Computed values

1. Hf₀.₅Zr₀.₅O₂:(Mg,W) in the polar Pca2₁ phase, on 3.12% and 3.12% of cation sites respectively, stress-free, one quasi-random Hf15Zr15MgWO64 cell, lowest unconstrained path found for polarization reversal in 32 formula units: r2SCAN (remark: not checked against measurements) ferroelectric switching barrier 41.1 meV per formula unit
2. ZrO₂:(Ba,Mo) in the polar Pca2₁ phase, on 3.12% and 3.12% of cation sites respectively, stress-free, one quasi-random Zr30BaMoO64 cell, uniform polarization reversal with oxygen crossing the cation planes, through Pbcm: LDA (remark: not checked against measurements) ferroelectric switching barrier 115.5 meV per formula unit, E_reversed − E_initial (dopants fixed in place) 0.0 meV per formula unit, half the switched polarization along c 65.9 μC cm⁻²
3. magnesium- and hafnium-codoped wurtzite GaN, with 16.7% and 16.7% of cation sites occupied, respectively, (0001) film at -2% biaxial strain, one quasi-random Ga32Mg8Hf8N48 cell, uniform polarization reversal through the layered hexagonal structure: r²SCAN+rVV10 (remark: not checked against measurements) ferroelectric switching barrier 462.4 meV per formula unit, E_reversed − E_initial (dopants fixed in place) -1.3 meV per formula unit, half the switched polarization along c 130.4 μC cm⁻²
4. Pca21 ZrO₂ with Se replacing 6.25% of the anions, stress-free, Zr32O60Se4 cell, uniform polarization reversal with oxygen crossing the cation planes, through Pbcm: HSE06 on r²SCAN+rVV10 geometries (remark: not checked against measurements) ferroelectric switching barrier 82.3 meV per formula unit
5. polar orthorhombic (Pca21) Hf0.25Zr0.75O2 with Ca on 6.25% of the cation sites and compensating vacancies on 3.12% of the O sites, stress-free, one quasi-random Zr23Hf7Ca2O62 cell, uniform polarization reversal with oxygen crossing the cation planes, through Pbcm: LDA (remark: not checked against measurements) ferroelectric switching barrier 134.8 meV per formula unit, E_reversed − E_initial (dopants fixed in place) 0.3 meV per formula unit, half the switched polarization along c 64.0 μC cm⁻²
6. ZrO₂:N,Cl in the polar Pca21 orthorhombic phase, 1.56% N and 1.56% Cl anion-site substitution, stress-free, Zr32O62NCl cell, uniform polarization reversal with the polar and spacer layers swapping roles: HSE06 on r²SCAN+rVV10 geometries (remark: not checked against measurements; the band's highest image may be no saddle; may be too low, as this method's own top may lie elsewhere; another path to the same state is lower) ferroelectric switching barrier 43.7 meV per formula unit
7. wurtzite AlN with 12.5% Mg on the cation sublattice compensated by V_N on 4.17% of N sites, stress-free, one quasi-random Al42Mg6N46 cell, uniform polarization reversal through the layered hexagonal structure: PBEsol (remark: not checked against measurements) ferroelectric switching barrier 125.0 meV per formula unit, E_reversed − E_initial (dopants fixed in place) 11.4 meV per formula unit
8. polar orthorhombic (Pca21) HfO2 with Sc on 6.25% of the cation sites and compensating vacancies on 1.56% of the O sites, (111) film at +1% biaxial strain, one quasi-random Hf30Sc2O63 cell, uniform polarization reversal through the tetragonal structure: r2SCAN (remark: not checked against measurements; the tetragonal structure is distorted) ferroelectric switching barrier 63.7 meV per formula unit, E_reversed − E_initial (dopants fixed in place) 7.1 meV per formula unit, half the switched polarization along c 46.4 μC cm⁻²
9. w-AlN with 6.25% Si and 2.08% compensating vacancies on the cation sublattice, (0001) film at +1% biaxial strain, one quasi-random Al44Si3N48 cell, uniform polarization reversal through the layered hexagonal structure: HSE06 on r²SCAN+rVV10 geometries (remark: not checked against measurements) ferroelectric switching barrier 335.1 meV per formula unit
10. wurtzite AlN with Zn on 16.7% of the cation sites and Ge on 16.7% of the cation sites, stress-free, one quasi-random Al32Zn8Ge8N48 cell, uniform polarization reversal through the layered hexagonal structure: HSE06 on r²SCAN+rVV10 geometries (remark: not checked against measurements) ferroelectric switching barrier 333.6 meV per formula unit
11. wurtzite AlN with Zn on 16.7% of the cation sites and Si on 16.7% of the cation sites, (0001) film at -2% biaxial strain, one quasi-random Al32Zn8Si8N48 cell, uniform polarization reversal through the layered hexagonal structure: LDA (remark: not checked against measurements) ferroelectric switching barrier 621.0 meV per formula unit, E_reversed − E_initial (dopants fixed in place) 0.5 meV per formula unit, half the switched polarization along c 149.6 μC cm⁻²
12. arsenic-substituted AlN in the wurtzite structure at an anion-site concentration of 8.33%, stress-free, Al48N44As4 cell, uniform polarization reversal through the layered hexagonal structure: r2SCAN (remark: not checked against measurements) ferroelectric switching barrier 370.6 meV per formula unit, E_reversed − E_initial (dopants fixed in place) 0.0 meV per formula unit, half the switched polarization along c 125.3 μC cm⁻²
13. HfO₂:(Sr,Ta) in the polar Pca2₁ phase, on 6.25% and 12.5% of cation sites respectively, stress-free, one quasi-random Hf26Ta4Sr2O64 cell, uniform polarization reversal through the tetragonal structure: r2SCAN (remark: not checked against measurements) ferroelectric switching barrier 57.7 meV per formula unit, E_reversed − E_initial (dopants fixed in place) -16.3 meV per formula unit, half the switched polarization along c 48.2 μC cm⁻²
14. wurtzite AlN with C on 2.08% of the anion sites and O on 2.08% of the anion sites, stress-free, Al48CN46O cell, lowest unconstrained path found for polarization reversal in 48 formula units: PBEsol (remark: not checked against measurements) ferroelectric switching barrier 78.1 meV per formula unit
15. polar orthorhombic (Pca21) Hf₀.₅Zr₀.₅O₂ with Ce on 12.5% of the cation sites, (111) film at 0% biaxial strain, one quasi-random Hf14Zr14Ce4O64 cell, uniform polarization reversal with the polar and spacer layers swapping roles: r2SCAN (remark: not checked against measurements) ferroelectric switching barrier 41.0 meV per formula unit, E_reversed − E_initial (dopants fixed in place) 5.0 meV per formula unit, half the switched polarization along c 46.0 μC cm⁻²
16. Pca21 ZrO₂ with Se replacing 3.12% of the anions, stress-free, Zr32O62Se2 cell, lowest unconstrained path found for polarization reversal in 32 formula units: r²SCAN+rVV10 (remark: not checked against measurements) ferroelectric switching barrier 24.4 meV per formula unit
17. HfO₂:(La,Ta) in the polar Pca2₁ phase, on 6.25% and 6.25% of cation sites respectively, (001) film at +2% biaxial strain, one quasi-random Hf28La2Ta2O64 cell, uniform polarization reversal with the polar and spacer layers swapping roles: r2SCAN (remark: not checked against measurements) ferroelectric switching barrier 3.2 meV per formula unit, E_reversed − E_initial (dopants fixed in place) -4.1 meV per formula unit, half the switched polarization along c 39.9 μC cm⁻²
18. polar orthorhombic (Pca21) Hf0.5Zr0.5O2 with Mg on 6.25% of the cation sites and Nb on 12.5% of the cation sites, stress-free, one quasi-random Hf13Zr13Nb4Mg2O64 cell, uniform polarization reversal with the polar and spacer layers swapping roles: HSE06 on r²SCAN+rVV10 geometries (remark: not checked against measurements) ferroelectric switching barrier 35.9 meV per formula unit
19. polar orthorhombic (Pca21) ZrO₂, (101) film at 0% biaxial strain, uniform polarization reversal through the tetragonal structure: r2SCAN (remark: not checked against measurements) ferroelectric switching barrier 42.0 meV per formula unit, half the switched polarization along c 51.7 μC cm⁻²
20. wurtzite AlN with Y on 33.3% of the cation sites, (0001) film at +3% biaxial strain, one quasi-random Al32Y16N48 cell, uniform polarization reversal through the layered hexagonal structure: r2SCAN (remark: not checked against measurements) ferroelectric switching barrier 197.5 meV per formula unit, E_reversed − E_initial (dopants fixed in place) 0.7 meV per formula unit
21. Lu-substituted polar orthorhombic HfO₂ with Lu on 6.25% of cation sites and 1.56% of the O sites vacant to compensate it, (111) film at -2% biaxial strain, one quasi-random Hf30Lu2O63 cell, uniform polarization reversal through the tetragonal structure: LDA (remark: not checked against measurements) ferroelectric switching barrier 49.7 meV per formula unit, E_reversed − E_initial (dopants fixed in place) 11.0 meV per formula unit, half the switched polarization along c 55.2 μC cm⁻²
22. wurtzite AlN with C on 4.17% of the anion sites and O on 4.17% of the anion sites, stress-free, Al48C2N44O2 cell, lowest unconstrained path found for polarization reversal in 48 formula units: LDA (remark: not checked against measurements) ferroelectric switching barrier 86.9 meV per formula unit
23. wurtzite AlN with Be on 8.33% of the cation sites and Sn on 8.33% of the cation sites, stress-free, one quasi-random Al40Be4Sn4N48 cell, uniform polarization reversal through the layered hexagonal structure: r2SCAN (remark: not checked against measurements) ferroelectric switching barrier 262.2 meV per formula unit, E_reversed − E_initial (dopants fixed in place) 1.1 meV per formula unit, half the switched polarization along c 133.1 μC cm⁻²
24. polar orthorhombic (Pca21) Hf0.5Zr0.5O2 with Al on 6.25% of the cation sites, Ti on 3.12% of the cation sites and compensating vacancies on 1.56% of the O sites, stress-free, one quasi-random Zr15Hf14Al2TiO63 cell, lowest unconstrained path found for polarization reversal in 32 formula units: HSE06 on r²SCAN+rVV10 geometries (remark: not checked against measurements) ferroelectric switching barrier 22.1 meV per formula unit
25. Zn-substituted polar orthorhombic ZrO₂ with Zn on 3.12% of cation sites and 1.56% of the O sites vacant to compensate it, (001) film at 0% biaxial strain, one quasi-random Zr31ZnO63 cell, uniform polarization reversal through the tetragonal structure: PBEsol (remark: not checked against measurements) ferroelectric switching barrier 30.0 meV per formula unit, E_reversed − E_initial (dopants fixed in place) 7.0 meV per formula unit, half the switched polarization along c 49.8 μC cm⁻²
26. polar orthorhombic (Pca21) HfO2 with La on 9.38% of the cation sites and V on 9.38% of the cation sites, stress-free, one quasi-random Hf26La3V3O64 cell, uniform polarization reversal with oxygen crossing the cation planes, through Pbcm: HSE06 on r²SCAN+rVV10 geometries (remark: not checked against measurements; the polar phase is strongly distorted) ferroelectric switching barrier 165.3 meV per formula unit
27. wurtzite AlN with Dy on 25% of the cation sites, stress-free, one quasi-random Al36Dy12N48 cell, uniform polarization reversal through the layered hexagonal structure: HSE06 on r²SCAN+rVV10 geometries (remark: not checked against measurements) ferroelectric switching barrier 247.6 meV per formula unit
28. polar orthorhombic (Pca21) Hf0.5Zr0.5O2 with Ga on 12.5% of the cation sites and compensating vacancies on 3.12% of the O sites, (001) film at 0% biaxial strain, one quasi-random Hf14Zr14Ga4O62 cell, lowest unconstrained path found for polarization reversal in 32 formula units: r2SCAN (remark: not checked against measurements) ferroelectric switching barrier 72.7 meV per formula unit
29. w-AlN with 6.25% Zr and 2.08% compensating vacancies on the cation sublattice, (0001) film at +3% biaxial strain, one quasi-random Al44Zr3N48 cell, lowest unconstrained path found for polarization reversal in 48 formula units: r²SCAN+rVV10 (remark: not checked against measurements) ferroelectric switching barrier 59.6 meV per formula unit
30. polar orthorhombic (Pca21) Hf₀.₇₅Zr₀.₂₅O₂ with Ti on 3.12% of the cation sites, stress-free, one quasi-random Hf23Zr8TiO64 cell, uniform polarization reversal through the tetragonal structure: r²SCAN+rVV10 (remark: not checked against measurements) ferroelectric switching barrier 65.8 meV per formula unit, E_reversed − E_initial (dopants fixed in place) -0.7 meV per formula unit, half the switched polarization along c 53.7 μC cm⁻²
31. lithium- and silicon-codoped wurtzite GaN, with 8.33% and 16.7% of cation sites occupied, respectively, stress-free, one quasi-random Ga36Si8Li4N48 cell, lowest unconstrained path found for polarization reversal in 48 formula units: LDA (remark: not checked against measurements) ferroelectric switching barrier 125.5 meV per formula unit
32. Sr-substituted polar orthorhombic HfO₂ with Sr on 6.25% of cation sites and 3.12% of the O sites vacant to compensate it, (001) film at +2% biaxial strain, one quasi-random Hf30Sr2O62 cell, uniform polarization reversal with oxygen crossing the cation planes, through Pbcm: LDA (remark: not checked against measurements) ferroelectric switching barrier 138.8 meV per formula unit, E_reversed − E_initial (dopants fixed in place) 0.0 meV per formula unit, half the switched polarization along c 64.3 μC cm⁻²